| Compound | Space group | Theory | E_form [eV atom⁻¹] | experiment |
|---|---|---|---|---|
| lanthanum fluoride | P6_3/mmc | HSE06 hybrid DFT | -4.33 | LaF3 (P-3c1): formation enthalpy -1699 kJ/mol |